First-principles data

According to r2SCAN+SOC, the neutral Al_Ag defect in LaAg2Al3 (space group #191) (36-atom cell, from the pure elements) (remark: doubtful: it includes the strain energy of another functional's geometry) has a formation energy of 0.54 eV.
According to GGA-PBEsol, a neutral In vacancy (site 1 of 4) in In4Ga3AlAs8 (space group Pm) (32-atom cell, from the pure elements) (remark: doubtful) has a formation energy of 3.03 eV.
According to rVV10, a neutral H interstitial in Ni6In2N (space group P4/mmm) (36-atom cell, from the pure elements) (remark: doubtful: it includes the strain energy of another functional's geometry) has a formation energy of -0.24 eV.
According to HSE, the neutral Bi_Ag defect (site 2 of 2) in LiAg2BiCl6 (space group #146) (30-atom cell, from the pure elements) (remark: doubtful: it includes the strain energy of another functional's geometry) has a formation energy of 1.20 eV.
At the r²SCAN level, the neutral V_O defect (site 4 of 4) in CdSn3O4 (space group #11) (32-atom cell, from the pure elements) (remark: doubtful: it includes the strain energy of another functional's geometry) shows a formation energy of 4.07 eV.
At the vdW-DF-cx level, the neutral V_F defect (7-fold site) in SrAg6F8 (space group #148) (30-atom cell, from the pure elements) (remark: doubtful: it includes the strain energy of another functional's geometry) shows a formation energy of 2.35 eV.
At the r²SCAN level, a neutral Ca vacancy in CaPt3B (space group Pm) (30-atom cell, from the pure elements) shows a formation energy of 3.55 eV.
At the HSE level, the neutral V_Ti defect in cubic rubidium hexafluorotitanate (36-atom cell, from the pure elements) (remark: doubtful: it includes the strain energy of another functional's geometry) shows a formation energy of 20.88 eV.